Computed values

SrAgSCl [#129], -2.4% axial strain in the [001] direction by r²SCAN -> lattice constant a 4.478 Å, lattice constant c 9.133 Å, density 4.770 g/cm³, mean distance to the nearest neighbour 2.790 Å, shortest distance from S to its first shell of neighbours 2.690 Å, longest distance from S to its first shell of neighbours 2.690 Å